{"compound": "amorphous SiO₂ with a free OH density of 1.4 nm⁻²", "system": "etch step (*O)SiF3 + HF(g) + HF(g) → *OH + HF(g) + SiF4(g) (HF breaking the last Si-O back bond, with a second HF as the proton's relay; once the site has reacted with 2 HF), initial coordination shell of the reacting Si: 3 F at 1.56, 1.57 and 1.58 Å plus 1 O at 1.59 Å, scissile bond 1.59 Å, supercell area 1.45 nm²", "method": "transition-state theory on RPBE//r2SCAN+rVV10", "remark": "r2SCAN+rVV10 missed its lab check on barriers; a higher saddle may lie on the way; one patch of a glass that a learned potential made; one site of one small amorphous model; the surface is metastable, as it has a lower form", "log10 of the elementary-step rate constant in s⁻¹ from the adsorbed state at T = 25 °C": -10.7, "log10 of the elementary-step rate constant in s⁻¹ from the adsorbed state at T = 250 °C": -1.2, "log10 of the elementary-step rate constant in s⁻¹ from the adsorbed state at T = 600 °C": 3.8}
{"compound": "amorphous gallium zinc oxide with an atomic Ga:Zn ratio of 1:5", "system": "Zn atom (bonded to 4 O; 4.00 Å from the defect) at an O vacancy holding two H (charge 0; as two H on metals; the missing O was bonded to 1 Ga and 3 Zn; nearest metals Zn at 1.6 Å, Ga at 2.0 Å, Zn at 2.2 Å, Zn at 2.3 Å and Ga at 3.3 Å)", "method": "LAK on r2SCAN geometries", "remark": "such values missed their lab check; a learned potential made the glass", "QCC C_Q for Zn-67 [MHz]": -22.1}
{"compound": "m-zirconia", "system": "O-site C neighboring Zr-site Nb (CO–NbZr), charge 0, spin 1/2, on the O site with 4 Zr at a mean 2.21 Å, about C1 symmetry, nucleus: Zr with 6 O at 2.04 to 2.32 Å and 1 C at 2.27 Å, 2.27 Å from the atom with the most spin", "method": "HSE06", "remark": "hardly checked against measurements for such a metal; this charge is never the stable one; the isotropic part is numerically unsure by about 3 MHz; the isotropic part lacks core polarization", "⁹¹Zr isotropic hyperfine coupling constant [MHz]": -25.2}
{"compound": "interstitial Y in amorphous W₃₉Si₂₃N₃₈", "system": "largest-void insertion with ionic relaxation, mean of the per-site values", "method": "r²SCAN", "remark": "a learned potential made the glass", "q_Bader(Y) at the lowest-barrier saddle point [e]": 1.92, "QTAIM atomic volume of Y at the saddle point of the hop with the smallest migration barrier [Å^3]": 13.0, "atomic magnetic moment of Y at the saddle of the minimum-barrier hop [Bohr magnetons]": 0, "distance between Y and the closest neighboring atom at the saddle point of the lowest-barrier jump [Å]": 2.21}
{"compound": "amorphous gallium zinc oxide with an atomic Ga:Zn ratio of 1:2", "system": "Zn atom (bonded to 4 O at 1.94 to 2.11 Å), quenched structure 7, no defects", "method": "r2SCAN with semicore states", "remark": "such values missed their lab check; a learned potential made the glass", "QCC C_Q for Zn-67 [MHz]": 32.2}
{"compound": "bare (110)-oriented Mo", "system": "band of the symmetric Mo-C stretch of CH bonded to two C and two Mo (mixed with the Mo-C stretch of CH bonded to two C and Mo; skeletal bend at CH bonded to two C and two Mo; one mode per cell) at the reacting site after the step RuCp2 → Ru(C5H5)* + C5H5*, computational cell 1.1 nm² in area", "method": "PBEsol", "remark": "the product may have lower forms", "⟨d⟩ of the stretching bonds [Å]": 2.325}
{"compound": "bare RuAl(110)", "system": "ordered monolayer of the carboxylic acid C7H6O2 (R-COOH → RCOO* + ½ H2, R = phenyl)", "method": "r2SCAN+rVV10 on rev-vdW-DF2 geometries", "remark": "this kind of calculation missed its lab check; r2SCAN+rVV10's magnetism here may be an artefact; at one density or more, a carboxylate has bent over, and binds through its carbon too; at one density or more, a ring has leant over, and binds through its carbons", "grafting density σ with the lower energy per molecule (tested at 3.19 and 3.99) [molecules/nm²]": 3.19}
{"compound": "silicon (Si)", "space_group": "Fd3̄m", "system": "30° Shockley partial dislocation with an Ca interstitial, Burgers vector 1/6⟨112⟩, line along ⟨110⟩, glide plane (111), core structure: glide set, with its core atoms paired along the line, one defect per 15.4 Å of line", "method": "HSE06 on r2SCAN geometries", "remark": "the same calculation in r2SCAN missed its lab check", "dislocation binding energy for a Fermi level 0.16 eV above the valence band maximum, positive if attractive [eV]": 2.52, "dislocation binding energy for a Fermi level 1.11 eV above the valence band maximum, positive if attractive [eV]": 2.32}
{"compound": "hydroxylated (001) surface of monoclinic HfO₂ with 7.6 bridging OH groups per nm²", "system": "band of the O-H stretch of OH bonded to two Hf and Mo (one mode per cell) at the reacting site after the step O-H* + MoO2Cl2 → O-MoO2Cl* + HCl, computational cell 1.1 nm² in area", "method": "rev-vdW-DF2", "remark": "not checked against measurements; the product may have lower forms", "infrared intensity per cell for polarization perpendicular to the surface [km/mol]": 5.2}
{"compound": "amorphous indium gallium oxide with an atomic In:Ga ratio of 1:5", "system": "O atom (bonded to 3 Ga; 2.15 Å from the defect) at an O vacancy (charge +2; the missing O was bonded to 1 In and 2 Ga; nearest metals Ga at 2.4 Å, Ga at 2.6 Å, In at 2.6 Å, In at 3.0 Å and Ga at 3.1 Å)", "method": "r²SCAN", "remark": "such values missed their lab check; a learned potential made the glass; includes a lasting rearrangement of the glass", "C_Q(¹⁷O) [MHz]": 5.66, "electric field gradient asymmetry parameter": 0.33}
{"compound": "alpha-quartz GeO2", "space_group": "P3121", "system": "F on O's site next to Hf on Ge's site, charge 0, spin 1/2, about C1 symmetry, nucleus: O with 2 Ge at 1.74 to 1.75 Å, 1.75 Å from the atom with the most spin", "method": "r2SCAN on HSE06 geometries", "remark": "this charge is never the stable one", "CQ(¹⁷O) [MHz]": -7.27, "site spin magnetisation (Voronoi-cell integration) [electrons]": 0.082}
{"compound": "adsorbate-free AlN(101̄0)", "system": "reaction GaCl3(g) → GaCl2* + Cl* (dissociative adsorption; GaCl2 goes to the N atom and Cl to the Al atom) at two top atoms that face each other across a trough (bare Al and bare N), slab model with a 1.23 nm² lateral cell", "method": "r2SCAN+rVV10", "remark": "not checked against measurements", "E_ads of the unreacted molecule (negative = bound) [eV]": -3.98}